compound, symmetry, case, theory, remark, result
hexagonal SrNiCuSi (strontium nickel copper silicide), P6_3mc, -, PET-OMat-S (machine-learned potential), -, single-crystal elastic constant C44 14.98 GPa; Poisson's ratio (Voigt–Reuss–Hill average) 0.308; longitudinal wave velocity of the polycrystalline aggregate 4.650 km s⁻¹; polycrystalline shear wave velocity 2.451 km s⁻¹; Debye temperature from elastic wave velocities 304.9 K
MgZn3Se3Te, Amm2, -1.5% biaxial strain in the (001) plane, r2SCAN meta-GGA, -, volume 24.8 A^3/atom
cubic AgCoP (silver cobalt phosphide), F-43m, -, PBEsol+DMFT, -, largest long-lived d-shell local moment in the paramagnetic state 0.656 μ_B; max. instantaneous d moment 1.567 μ_B; quasiparticle mass renormalisation 1.941
orthorhombic intermetallic WCu4Al, Cmmm, -, optB88-vdW, -, D(E) averaged from about 0.2 eV below to about 0.2 eV above EF 0.488 states/eV per atom
tetragonal InGa2AlSb4 (indium gallium aluminum antimonide), P-42m, +1% equibiaxial strain in (001), HSE06 hybrid DFT, -, out-of-plane strain normal to (001) -0.908 %
rhombohedral BaBi2Al2O7 (barium bismuth aluminum oxide), R32, "+1.5% equibiaxial strain in (0001), other strain components zero", r2SCAN meta-GGA, -, lowest zone-centre optic mode frequency (negative when imaginary) 34.28 cm^-1
tetragonal MoFe2AlN (molybdenum iron aluminum nitride), P4/mmm, -, r2SCAN+rVV10, -, magnetization M 0.81 Bohr magnetons per atom
CrB-type zirconium monosilicide, -, +3% equibiaxial strain in (010), DFT (PBEsol), doubtful, mean Fermi velocity ⟨vF⟩ 3.987 10⁵ m/s